DFT results

[GGA-PBEsol] AgZr2Sc2(110) in I4/mmm, 4.5 Å thick film: surface energy = 1.32 J/m²
[PET-OMat-S (machine-learned potential)] In5Pt in I4/mcm: elastic constant C44 = 15.62 GPa, Poisson's ratio (Hill average) = 0.331, longitudinal speed of sound in a polycrystal = 2.997 km/s, transverse speed of sound in a polycrystal = 1.506 km/s, elastic Debye temperature = 174.1 K
[HSE] ScZr4TiSi4 in P4/m, Ga substituting for Si, 1 in 16: density of states within about 0.4 eV of the Fermi level = 0.623 states/eV per atom
[HSE] AlZrHf2N in Cmc2_1: calculated band gap = 0.00 eV
[GGA-PBEsol] Ag3ScBi2 in C2/m (remark: doubtful: the average over energy may be far from the value at the Fermi level itself, and can even change the other way): density of states within about 0.4 eV of the Fermi level = 0.362 states/eV per atom
[HSE] Hg2Cd2SeTe3 in Pmm2, copper at the mercury position (CuHg), 1-in-8 replacement: calculated widest gap near the Fermi level = 0.584 eV, calculated gap between filled and empty levels = 0.000 eV
[GGA-PBEsol] ThNa2F6(11-20) in P-31m, 5.6 Å thick film: ionization energy = 7.92 eV
[PET-OMAD-S (machine-learned potential)] Zn3PtBa in I4mm (remark: without LO-TO splitting): highest zone-center phonon = 164 cm⁻¹
[BEEF-vdW] YB4 in P4/mbm, oxygen at the boron position (OB) (site 1 of 3), 1-in-32 replacement: density of states within about 0.4 eV of the Fermi level = 0.155 states/eV per atom
[r²SCAN] PdRhCa2N in P4/mmm, neutral antisite calcium on the palladium sublattice (CaPd), 40-atom simulation cell, with respect to the elemental phases: formation energy = 0.78 eV
[HSE12s] Ni8Fe3(001) in C2/m, 8.6 Å thick film: work function = 3.85 eV
[HSE] Al3Ni2Ta(110) in P4/mmm, 8.1 Å thick film: calculated band gap = 0.00 eV
[PBEsol+D3] In4Bi3LaO12 in Pm: calculated band gap = 2.62 eV
[HISS] Ga5Rh6Sc(010) in Cmmm, 12.8 Å thick film: calculated band gap = 0.00 eV
[DFT-LDA] Ga3InS4 in R3m, neutral vacant sulfur site (VS) (site 2 of 4), 32-atom simulation cell, with respect to the elemental phases (remark: doubtful: it includes the strain energy of another functional's geometry): formation energy = 2.09 eV
[GGA-PBEsol] Ga2ZnAu2La(11-20) in P-3m1, 8.8 Å thick film: surface energy = 1.08 J/m²
[GGA-PBEsol] PdBaSbO6(11-20) in P312, 5.3 Å thick film: work function = 6.57 eV
[TASK] Sn3Ge5Se8 in Cm: hole mass (harmonic mean over directions) = 0.474 m_e
[GGA-PBEsol] AlCuLaSi2 in I-4m2: volume = 17.7 Å³ per atom
[HSE] ZrPdSb2, (100) film, ≈8-Å-thick layer, indices in the ordered crystal's lattice basis: density of states within about 0.2 eV of the Fermi level = 0.468 states/eV per atom
[r²SCAN] Al3Cu8Ru in P3m1, neutral vacant aluminum site (VAl) (next to 13 Cu and 1 Ru), 48-atom simulation cell, with respect to the elemental phases: formation energy = 2.10 eV
[vdW-DF-C09] IrV2Ti(110) in Ama2, 9.8 Å thick film (remark: doubtful: it includes the strain energy of another functional's geometry): surface energy = 3.51 J/m²
[HISS] Al3Co2RhHf3, (10-10) film, ca. 12 Å thick, in the ordered crystal's own setting, outermost Hf sites occupied by Ti: calculated band gap = 0.00 eV
[GGA-PBEsol] Lu2Zr2O7 in C2/m (remark: without LO-TO splitting): highest zone-center phonon = 845 cm⁻¹
[MACE-MPA-0 (machine-learned potential)] Tl2O6BrCl in R3m (remark: doubtful: it relaxed to a cell whose proportions differ from the given one's by over 8%): elastic constant C44 = 6.24 GPa, highest zone-centre vibration of the computed cell = 876.2 cm⁻¹, Poisson's ratio (Hill average) = 0.322, longitudinal speed of sound in a polycrystal = 2.303 km/s, transverse speed of sound in a polycrystal = 1.181 km/s, elastic Debye temperature = 144.9 K
[GGA-PBEsol] Cr2TaNbC4 in R-3m: bulk modulus = 288 GPa
[r²SCAN] inverse perovskite SnYb3O, bismuth at the tin position (BiSn), 1-in-8 replacement: change in volume per atom = 0.184 %
[r²SCAN] CoSrNa2O4(100) in I-4, 11.4 Å thick film: surface energy = 0.80 J/m²
[r²SCAN] Ga2NiY in Cmcm: elastic Debye temperature = 362.2 K
[r²SCAN+rVV10] CaSn2Te3 in P-3m1, (10-10) surface, 15.4 Å film: ionization energy = 4.95 eV
[mBEEF] Sn2Rh in I4/mcm, arsenic at the tin position (AsSn), with 25% arsenic: density of states within about 0.4 eV of the Fermi level = 0.435 states/eV per atom
[HSE] WCo2Al in P4/mmm, (110) surface, 9.6 Å film (remark: doubtful: it includes the strain energy of another functional's geometry): surface energy = 3.26 J/m²